Computed values

Hf3Si2 (P4/mbm), neutral Hf_i, periodic cell with 30 atoms
functional: TM
average DOS within approximately ±0.4 eV of the Fermi level: 0.501 states/eV per atom